FeSi-type RuSi (P213) by HSE06 with spin-orbit coupling where it matters, at 300 K -> density of states effective mass of holes calculated with the HSE06 hybrid functional 2.61 m₀
tetragonal Cu₂MgSnTe₄ (I-42m) by HSE06 with spin-orbit coupling where it matters, at 300 K -> density of states effective mass of holes calculated with the HSE06 hybrid functional 0.63 m₀
luzonite-type In₃GaAs₄ (P-43m) by HSE06 with spin-orbit coupling where it matters, at 300 K -> density of states effective mass of holes calculated with the HSE06 hybrid functional 0.69 m₀
monoclinic Zn₃TeS₂ (Cc) by HSE06 with spin-orbit coupling where it matters, at 300 K -> density of states effective mass of holes calculated with the HSE06 hybrid functional 0.73 m₀
K2TaNiSe4 (C2/c), carriers: holes by HSE06 with spin-orbit coupling where it matters, at 300 K (remark: without spin-orbit coupling) -> density of states effective mass of holes calculated with the HSE06 hybrid functional 5.12 m₀
rhombohedral CdZn₄Se₅ (R3m) by HSE06 with spin-orbit coupling where it matters, at 300 K -> density of states effective mass of holes calculated with the HSE06 hybrid functional 0.83 m₀
tetragonal TlYTe₄ (P4/nbm) by HSE06 with spin-orbit coupling where it matters, at 300 K -> density of states effective mass of holes calculated with the HSE06 hybrid functional 0.70 m₀
tetragonal AgCuAl₂Te₄ (I-4) by HSE06 with spin-orbit coupling where it matters, at 300 K -> density of states effective mass of holes calculated with the HSE06 hybrid functional 0.58 m₀
orthorhombic CuMg₂AlSe₄ (Pmn2₁), carriers: holes by HSE06 with spin-orbit coupling where it matters, at 300 K -> density of states effective mass of holes calculated with the HSE06 hybrid functional 1.75 m₀
triclinic Pb₂S₅ (P1) by HSE06 with spin-orbit coupling where it matters, at 300 K -> density of states effective mass of holes calculated with the HSE06 hybrid functional 0.83 m₀
monoclinic InGaBr₄ (P2/c) by HSE06 with spin-orbit coupling where it matters, at 300 K -> density of states effective mass of holes calculated with the HSE06 hybrid functional 2.04 m₀
Ag2MgSiTe4 (I-4), carriers: holes by HSE06 with spin-orbit coupling where it matters, at 300 K -> density of states effective mass of holes calculated with the HSE06 hybrid functional 0.61 m₀
orthorhombic Cd₄TeSe₃ (Pmm2) by HSE06 with spin-orbit coupling where it matters, at 300 K -> density of states effective mass of holes calculated with the HSE06 hybrid functional 0.56 m₀
Mg2Ge2AsP3 (C2) by HSE06 with spin-orbit coupling where it matters, at 300 K -> density of states effective mass of holes calculated with the HSE06 hybrid functional 0.41 m₀
tetragonal CuGa₂AsSe₂ (I-4m2) by HSE06 with spin-orbit coupling where it matters, at 300 K -> density of states effective mass of holes calculated with the HSE06 hybrid functional 0.49 m₀
tetragonal TmAgTe₂ (P-42₁m) by HSE06 with spin-orbit coupling where it matters, at 300 K (remark: without spin-orbit coupling) -> density of states effective mass of holes calculated with the HSE06 hybrid functional 0.38 m₀